Q: What does PBE+D3(BJ) give for the aluminum indium phosphide AlIn$_3$P$_4$ (P$\bar{4}$3m) (remark: doubtful: it includes the strain energy of another functional's geometry)?
A: The enthalpy of mixing ΔH$_{mix}$ from the F$\bar{4}$3m end members InP and AlP is 8.852 meV/atom.